DFT results

We ran r2SCAN+rVV10 on an O atom (bonded to C; O-C 1.14 Å; one of 2 alike) of intact adsorbed W(CO)6 on bare MgO(100) (coverage 0.71 per nm²) and found that its height above the topmost non-hydrogen atom of the adsorbate-free surface is 4.4 Å.

We ran r²SCAN on an Al atom occupying a C lattice site in 4H-silicon carbide (lowest-energy structure taken separately for each charge) (remark: the same atoms are lower as another defect; not checked against measurements) and found that its algebraically smallest eigenvalue of Pij, the elastic dipole tensor, in the -1 charge state with EF at the valence-band edge (positive if the crystal expands) is 26.5 eV, its elastic dipole tensor, middle principal component, q = -1, EF at VBM, positive if the defect expands the lattice is 26.5 eV and its largest eigenvalue of the defect force-dipole tensor at charge -1, with the Fermi level at the valence band edge (positive when the defect expands the lattice) is 32.2 eV.